Computed values

a KTbS₂(112̄0) slab (R3̄m) (thickness t = 4.0 Å) was studied in HSE06, where its net magnetic moment equals 1.5 μB per atom.
In substituting for Ag (13-fold site) in Pd2Ag7 (P-62m) (1 in 21) was studied in PET-OMAD-S (machine-learned potential), where its substitution energy equals -0.9 eV.
Within r2SCAN, a LaTi₂Rh₂(100) slab (I4/mmm) (thickness t = 6.4 Å) is found to have a surface energy of 1.7 J/m².
Nb₂Ni₃Al (P6₃/mmc) was studied in LDA, where its density of states within about 0.4 eV of the Fermi level equals 1.288 states/eV per atom.
Within r2SCAN, GdPdSb (P6₃mc) is found to have a net magnetic moment of 2.3 μB per atom.
Within PET-OMat-S (machine-learned potential), In₃GaAl₂N₃AsP₂ (P1) is found to have a bulk modulus of 85 GPa.
Within r²SCAN+SOC, a TlSe-type KInS₂(101) slab (thickness t = 12.6 Å) is found to have an electron affinity of 2.2 eV.
Arsenic-site germanium in AuAsS₄ (P1̄) (16.7% Ge substitution) was studied in LDA (remark: doubtful), where its net spin moment of the cell equals 0.204 μB and its largest spin moment on one atom equals 0.032 μB.
Within vdW-DF3-opt1, a NbRu₂NiAl₂(010) slab (Amm2) (thickness t = 8.4 Å) is found to have a density of states within about 0.2 eV of the Fermi level of 0.624 states/eV per atom.
Within PBEsol, a neutral O interstitial in Cr2Ti3NbN6 (P3m1) (48-atom cell, from the pure elements) is found to have a formation energy of 2.3 eV.
Within r²SCAN+rVV10, a freestanding sheet of Ge₂Sb₄STe₇ (Pm) (2 layers thick) is found to have a mean distance to the nearest neighbour of 2.879 Å, a height between the outermost atoms of 25.16 Å and a mean spacing of the layers of 14.02 Å.
WO₂Cl₂ (tungstyl chloride) (Cc) was studied in rVV10, where its volume equals 21 Å³ per atom.